{"compound": "AlGaIn2N4", "space_group": "Cm, #8", "method": "r²SCAN+rVV10", "calculated widest DOS gap near the Fermi level EF [eV]": 1.105, "calculated energy gap between occupied and unoccupied states [eV]": 1.105}
{"compound": "NaO3Ta(100)", "space_group": "Cmcm, #63", "system": "7.2 Å film", "method": "MS2", "ionization potential (IP) [eV]": 7.58}
{"compound": "Cd10SSe9", "space_group": "P1, #1", "method": "rev-vdW-DF2", "calculated widest DOS gap near the Fermi level EF [eV]": 0.510, "calculated energy gap between occupied and unoccupied states [eV]": 0.510}
{"compound": "AlNbRu2", "space_group": "P4/mmm, #123", "system": "neutral missing Ru atom, 32-atom cell, from the pure elements", "method": "GGA-PBE", "defect formation energy [eV]": 2.25}
{"compound": "InN(10-10)", "system": "9.3 Å film", "method": "GGA-PBEsol", "EA [eV]": 4.77, "observed": "InN (P63mc): electron affinity 5.8 eV (approximate)"}
{"compound": "Mo2NbO11Ta", "space_group": "R3m, #160", "method": "HSE06@PBE", "calculated band gap [eV]": 4.18}
{"compound": "Bi2CaMg2(11-20)", "space_group": "P-3m1, #164", "system": "4.8 Å film", "method": "GGA-PBE", "surface formation energy [J/m^2]": 0.45}
{"compound": "B6NP5", "space_group": "Cm, #8", "system": "neutral missing P atom (site 3 of 3), 36-atom cell", "method": "r2SCAN meta-GGA", "calculated widest DOS gap near the Fermi level EF [eV]": 0.671, "calculated energy gap between occupied and unoccupied states [eV]": 0.000}
{"compound": "w-BN", "system": "C substituting for N, 1 in 18", "method": "GGA-PBEsol", "calculated widest DOS gap near the Fermi level EF [eV]": 4.469, "calculated energy gap between occupied and unoccupied states [eV]": 0.000, "observed": "undoped BN (phase not stated): band gap 6.0 eV"}
{"compound": "HfO6Pb2Zr", "space_group": "P4mm, #99", "method": "PBEsol0", "calculated band gap [eV]": 3.86}
{"compound": "SnTe2Zn", "space_group": "R3m, #160", "system": "free-standing 2D crystal, 1 layer", "method": "rev-vdW-DF2", "remark": "doubtful", "ionization potential (IP) [eV]": 4.97}
{"compound": "AsIn", "system": "film, in (110) orientation,, about 9 Å thick", "method": "RPBE+D3(BJ)", "ionization potential (IP) [eV]": 4.85}
{"compound": "LaPdRuSn2", "space_group": "I-4m2", "system": "(100) surface, 8.9 Å film", "method": "PET-MAD-S 1.6 (machine-learned potential)", "surface formation energy [J/m^2]": 1.04}
{"compound": "2H-S2Ta", "system": "free-standing 2D crystal, 1 layer", "method": "GGA-PBEsol", "calculated band gap [eV]": 0.00}
{"compound": "Hg3Li4Mg", "space_group": "Im-3m, #229", "method": "r2SCAN meta-GGA", "compression modulus [GPa]": 35}
{"compound": "S2Se2SnZr", "space_group": "Pm, #6", "method": "PBE+D3(BJ)", "volume per atom [Å3/atom]": 23.9}